We ran DFT-PBEsol on Pca2₁ Hf$_{0.5}$Zr$_{0.5}$O$_{2}$ with 6.25% Ti on the cation sites ((111) film at -1% biaxial strain, one quasi-random Hf15Zr15Ti2O64 cell, uniform polarization reversal with the polar and spacer layers swapping roles) (remark: not checked against measurements; another path to the same state is lower) and found that its ferroelectric switching barrier is 66.0 meV per formula unit.

We ran DFT-PBEsol on wurtzite Ga0.75Sc0.25N with La on 8.33% of the cation sites (stress-free, one quasi-random Ga32Sc12La4N48 cell, lowest unconstrained path found for polarization reversal in 48 formula units) (remark: not checked against measurements) and found that its ferroelectric switching barrier is 68.2 meV per formula unit.

We ran HSE06 on r2SCAN+rVV10 geometries on cation-codoped polar orthorhombic ZrO$_{2}$ containing Y (12.5% of cation sites) and Mo (6.25% of cation sites) (stress-free, one quasi-random Zr26Y4Mo2O64 cell, uniform polarization reversal with the polar and spacer layers swapping roles) (remark: not checked against measurements) and found that its ferroelectric switching barrier is 11.9 meV per formula unit.

We ran DFT-PBEsol on polar orthorhombic (Pca21) Hf0.5Zr0.5O2 with Ce on 6.25% of the cation sites ((111) film at +1% biaxial strain, one quasi-random Hf15Zr15Ce2O64 cell, uniform polarization reversal with oxygen crossing the cation planes, through Pbcm) (remark: not checked against measurements) and found that its ferroelectric switching barrier is 157.3 meV per formula unit, its energy of the switched state relative to the initial state, with the dopant sites unchanged is -3.0 meV per formula unit and its spontaneous polarization P$_{s}$ (half the switched charge along c) is 70.0 μC/cm².

When Pca2₁ Hf$_{0.5}$Zr$_{0.5}$O$_{2}$ with 6.25% Ge on the cation sites ((001) film at 0% biaxial strain, one quasi-random Hf15Zr15Ge2O64 cell, uniform polarization reversal through the tetragonal structure) is calculated with DFT-PBEsol (remark: not checked against measurements; the tetragonal structure is distorted), the ferroelectric switching barrier is 35.5 meV per formula unit, the energy of the switched state relative to the initial state, with the dopant sites unchanged is 8.8 meV per formula unit and the spontaneous polarization P$_{s}$ (half the switched charge along c) is 46.0 μC/cm².

We ran DFT-r2SCAN on wurtzite GaN with In on 33.3% of the cation sites ((0001) film at +1% biaxial strain, one quasi-random Ga32In16N48 cell, uniform polarization reversal through the layered hexagonal structure) (remark: not checked against measurements) and found that its ferroelectric switching barrier is 465.8 meV per formula unit, its energy of the switched state relative to the initial state, with the dopant sites unchanged is 0.2 meV per formula unit and its spontaneous polarization P$_{s}$ (half the switched charge along c) is 119.4 μC/cm².

When Lu-substituted wurtzite Ga$_{0.75}$Sc$_{0.25}$N (8.33% cation-site substitution) (stress-free, one quasi-random Ga32Sc12Lu4N48 cell, uniform polarization reversal through the layered hexagonal structure) is calculated with DFT (LDA) (remark: not checked against measurements), the ferroelectric switching barrier is 195.9 meV per formula unit, the energy of the switched state relative to the initial state, with the dopant sites unchanged is 7.5 meV per formula unit and the spontaneous polarization P$_{s}$ (half the switched charge along c) is 116.6 μC/cm².

When wurtzite GaN with B on 8.33% of the cation sites ((0001) film at +1% biaxial strain, one quasi-random Ga44B4N48 cell, lowest unconstrained path found for polarization reversal in 48 formula units) is calculated with r2SCAN+rVV10 (remark: not checked against measurements), the ferroelectric switching barrier is 113.3 meV per formula unit.